Computed values

## Cs2SiH6 [Fm-3m], (1 1 0) surface, 11.8 Å film
DFT (r2SCAN) results
electron affinity (EA): 1.64 eV

## Pb3SnS4 [C2/m], (0 1 0) surface, 4.1 Å film
r²SCAN+SOC results
electron affinity (EA): 3.38 eV

## Pb2O3 (lead sesquioxide) [Pnma], (0 0 1) surface, 11.7 Å film
DFT (r2SCAN) results
remark: doubtful: the cells may differ in a second way, such as a distortion that only some of them made, so their differences needn't come from the stated change
electron affinity (EA): 3.94 eV

## ZnO (zinc oxide) [Pnma], (1 0 0) surface, 8.5 Å film
DFT-PBEsol results
electron affinity (EA): 4.77 eV
experiment: ZnO (P63mc): electron affinity 4.5 eV

## BeZn2SSe2 [Imm2], (1 0 0) surface, 5.7 Å film
DFT-PBEsol results
electron affinity (EA): 4.04 eV

## Ge2PtS2Te2 [C2/m], sheet, 3 layers
vdW-DF-cx results
electron affinity (EA): 5.19 eV

## Cd3ZnS3Se [Cm], (0 1 0) surface, 4.1 Å film
hybrid DFT (HSE06) results
electron affinity (EA): 3.33 eV

## Pb2CdO2I2 [C2/m], sheet, 1 layer
hybrid DFT (HSE06) results
electron affinity (EA): 2.75 eV

## BiSF, O_S center in a sheet, 8.33% O
hybrid DFT (HSE06) results
remark: doubtful
electron affinity (EA): 4.86 eV

## Sr3In2As4 [C2/m], (010) surface, 8.7 Å film
hybrid DFT (HSE06) results
electron affinity (EA): 2.93 eV

## VPO5 (vanadyl phosphate) [P4/nmm], sheet, 1 layer
HSE06+D3 results
electron affinity (EA): 5.53 eV

## ZrSn3S7Se [Pm], sheet, 1 layer
DFT (LDA) results
electron affinity (EA): 6.09 eV

## Au2ZnAt4 [I-42m], (1 0 1) surface, 11.4 Å film
hybrid DFT (HSE06) results
electron affinity (EA): 3.80 eV

## Cu2AlBSe4 [I-4], (100) surface, 13.4 Å film
HISS+SOC results
electron affinity (EA): 4.88 eV

## CsSnSb [P6_3mc], (11-20) surface, 6.7 Å film
HSE12s results
electron affinity (EA): 2.14 eV

## Ba2MgAsSb, (100) film, about 10 Å thick (on the ordered crystal's own axes), with Sr for the outermost Ba
PBEsol+D3(BJ) results
electron affinity (EA): 2.41 eV

## FeTa2O6 (iron(II) tantalate) [C2/m], (0 1 0) surface, 5.6 Å film
hybrid DFT (HSE06) results
electron affinity (EA): 2.23 eV

## BiF3 (bismuth trifluoride) [Pnma], (1 0 0) surface, 6.5 Å film
hybrid DFT (HSE06) results
electron affinity (EA): 2.51 eV

## Mg2Cd3S5 [I-4m2], (1 0 0) surface, 8.2 Å film
DFT-PBEsol results
electron affinity (EA): 4.03 eV

## BaSn2O3 [Imma], (001) surface, 5.1 Å film
HSE12 results
electron affinity (EA): 2.51 eV

## MgHgTe2 [I-42d], (1 1 0) surface, 6.8 Å film
hybrid DFT (HSE06) results
electron affinity (EA): 3.53 eV

## AuAsO4 [I-4], (100) surface, 9.0 Å film
HSEsol+SOC results
electron affinity (EA): 5.72 eV

## SnGeSeTe [R3m], (11-20) surface, 4.2 Å film
DFT (r2SCAN) results
electron affinity (EA): 3.85 eV

## lapieite (CuNiSbS3), (0 0 1) surface, 12.1 Å film
DFT-PBEsol results
electron affinity (EA): 4.73 eV

## Sr2CaP4 [Fdd2], (0 1 0) surface, 12.8 Å film
DFT (r2SCAN) results
electron affinity (EA): 2.19 eV

## Na2CdSiSe4 [I-4], (1 0 0) surface, 16.7 Å film
DFT (r2SCAN) results
electron affinity (EA): 3.48 eV

## CsBr3 (cesium tribromide) [R-3m], (11-20) surface, 16.0 Å film
WC results
electron affinity (EA): 4.26 eV

## GaAlP2 [R-3m], (11-20) surface, 7.7 Å film
hybrid DFT (HSE06) results
electron affinity (EA): 4.07 eV

## SnZrBr6 [R-3], (11-20) surface, 17.1 Å film
DFT (r2SCAN) results
electron affinity (EA): 4.92 eV

## baddeleyite-type TiO2 [P21/c], (010) surface, 7.3 Å film
SCAN results
electron affinity (EA): 3.73 eV
experiment: TiO2 (rutile, P42/mnm): electron affinity 4 eV (single crystal, vacuum-reduced n-type, derived using Au work function 4.9 eV, Au Schottky barrier height)

## Mg2GeO4 (magnesium orthogermanate) [Pbam], (0 1 0) surface, 13.5 Å film
hybrid DFT (HSE06) results
electron affinity (EA): 2.43 eV

## Mg2Nb2O7 [C2/m], (1 1 0) surface, 15.5 Å film
DFT-PBEsol results
electron affinity (EA): 4.23 eV